Crystal  Symmetry  Method  Result
Li2CdPb intermetallic  Fm-3m  PBEsol  bulk modulus 37 GPa
Al2Mn  Fm-3m  r2SCAN  net magnetic moment 1.12 μB/atom